Simulation summary

Q: What does DFT (PBEsol) give for W2Ga2Al7 (010) in C2/m (8.1 Å thick film)?
A: The WF is 4.06 eV.

Task: estimate the DFT (PBEsol) result for B27-titanium monoboride (110) (6.8 Å thick film).
Answer: surface energy γ 3.48 J/m²

Q: What does r2SCAN+SOC give for CaIrGaAl (11-20) in R3m (17.1 Å thick film) (remark: doubtful: it includes the strain energy of another functional's geometry)?
A: The surface energy γ is 1.35 J/m².

Q: What does optB88-vdW give for a neutral Au vacancy defect in BaMgAu2Ga in I-4m2 (supercell size: 25 atoms)?
A: The density of states within about 0.4 eV of the Fermi energy is 0.534 states/eV per atom.

Q: What does SCAN give for Nb2BGe in P63/mmc (remark: doubtful)?
A: The density of states within about 0.4 eV of the Fermi energy is 0.453 states/eV per atom.

Q: What does DFT-LDA give for a substitutional Ru impurity in diamond cubic elemental silicon in Fd-3m (1 out of 54) (remark: doubtful)?
A: The substitution energy is 1.27 eV.

Q: What does HSE12s give for the (100) surface of HfTa4Si3 in I4/mcm (10.0 Å film) (remark: doubtful: it includes the strain energy of another functional's geometry)?
A: The surface energy γ is 2.71 J/m².

Q: What does rVV10 give for a free-standing 2D crystal of HfSeHBr in R3m (layer count 1)?
A: The cleaving energy is 0.40 J/m².

Task: estimate the DFT (PBEsol) result for Ca3Mg5C16 in Fmmm.
Answer: atomic volume 14.3 A^3/atom

Q: What does LDA (VWN) give for Sc3PdPt2Sn3 in P-62m?
A: The density of states within about 0.4 eV of the Fermi energy is 0.400 states/eV per atom.

Q: What does MS0 give for Al2AsBi (110) in I-42d (10.6 Å thick film)?
A: The calculated E_gap is 0.77 eV.

Task: estimate the MS1 result for the (101) surface of Sc5ZrIn4 in P4/mmm (9.7 Å film).
Answer: density of states within about 0.2 eV of the Fermi energy 0.941 states/eV per atom